DFT results

With PBEsol, we obtain for Si: the Si(001) surface with 2 Cl and 1 Si added, structure 3c8265 an energy from the start of -0.71 eV.

Calculations on SiO2: α-quartz with 1 B, 2 O and 1 H added, structure e8d3cc with PBEsol yield an energy from the start of -0.35 eV.